First-principles data

formula; case; theory; remark; core-level Zn 2p binding-energy shift (relative to its element's mean in the defect-free film) [eV]
amorphous phase of InGaZnO₄ (270 K/ps quench); "Zn atom (neighbours O at 1.93, 2.03 and 2.06 Å; H at 1.72 Å; nearest metal Ga at 2.78 Å; 1.72 Å from the defect) at an O vacancy holding one H (charge -1; as H on metal; the missing O was bonded to 2 In and 2 Zn; nearest metals Zn at 1.9 Å, In at 2.0 Å, In at 2.5 Å, Zn at 2.8 Å and In at 3.5 Å)"; HSE06 ΔSCF on r²SCAN geometries; "not checked against measurements; a learned potential made the glass; metals trap two of the electrons, and in HSE06 such forms are almost never as stable as charge +1; includes a lasting rearrangement of the glass; without the cell's charged background, about 0.2 eV higher per unit of positive charge"; 0.68